| Compound | Case | Theory | Remark | Ionic polarization calculated from formal charges [μC cm⁻²] |
|---|---|---|---|---|
| anatase-type TiO2–ZrO2 superlattice with (001) stacking | 3 and 1 cation planes in turn, stress-free, space group C2, the ideal anatase cell's axes a ≤ b | PBEsol | not checked against measurements; the cell is polar, so this may be a frozen ferroelectric's response | 4.2 |
| La/F co-substituted rutile TiO2 (1 Ti-site La and 1 O-site F per 8 f.u.) | most stable ordering identified (P1), optimized at zero stress, undistorted rutile axes labeled so that a ≤ b | r2SCAN+rVV10 | not checked against measurements; the rutile cell is partly reconstructed; the cell is polar, so this may be a frozen ferroelectric's response; undoped rutile TiO2 comes out much too soft; includes local shifts around the defects | 4.3 |
| perovskite CaTiO3 with 2 La for Ca and 1 Ca vacancy in 8 formula units | lowest arrangement found, stress-free, space group Pmm2, pseudocubic axes a ≤ b ≤ c | LDA | not checked against measurements; the perovskite cell's tilts and polarity may come from its cation order; the cell is polar, so this may be a frozen ferroelectric's response; includes local shifts around the defects | 25.3 |
| perovskite (SrTiO3)_4 cell with Mg occupying 1 and Ta occupying 2 of the Ti positions | stress-free P-1 structure, most stable ordering found, pseudocubic frame with a ≤ b ≤ c | r2SCAN+rVV10 | not checked against measurements; its symmetry isn't settled; omits the quantum motion that keeps real SrTiO3 non-polar; includes local shifts around the defects | 0.0 |